Computed values

Within r2SCAN+U, NiThO3 (space group Pnma) is found to have a shear modulus of 74 GPa and a Young's modulus of 195 GPa.
Within r2SCAN+rVV10, TaCuS3 (space group Pnma, #62) is found to have a shear modulus of 29 GPa and a Young's modulus of 74 GPa.
Within r2SCAN+U, CrVO4-type vanadium(III) phosphate (space group Cmcm, #63) is found to have a shear modulus of 69 GPa and a Young's modulus of 173 GPa.
TiScP (space group P4/nmm, #129) (no spin) was studied in r2SCAN, where its shear modulus equals 76.6 GPa and its Young's modulus equals 192 GPa.
TiAsTe (space group Immm, #71) was studied in r2SCAN+rVV10, where its shear modulus equals 73 GPa and its Young's modulus equals 174 GPa.
AlCoEr (space group Amm2, #38) was studied in r2SCAN, where its shear modulus equals 48 GPa and its Young's modulus equals 123 GPa.
Within r2SCAN, MoTe (space group P63/m, #176) is found to have a shear modulus of 9 GPa and a Young's modulus of 23 GPa.
Ti3C2N (space group P-3m1, #164) was studied in r2SCAN, where its shear modulus equals 212 GPa and its Young's modulus equals 507 GPa.
PbCl2-type barium bromochloride (space group Pnma, #62) was studied in r2SCAN+rVV10, where its shear modulus equals 7 GPa and its Young's modulus equals 20 GPa.
Ta3ZrN6 (space group P21/m, #11) was studied in r2SCAN, where its shear modulus equals 175 GPa and its Young's modulus equals 444 GPa.
Within r2SCAN, GaNi2Gd (space group Pmma, #51) is found to have a shear modulus of 49 GPa and a Young's modulus of 127 GPa.
Within r2SCAN+rVV10, Y2SrTe4 (space group P2/m, #10) is found to have a shear modulus of 22 GPa and a Young's modulus of 55 GPa.